BaSrZr2O6 (space group Pmma), Pmma order with 67% unlike pairs
functional: r²SCAN
electron band mass: 0.59 m_0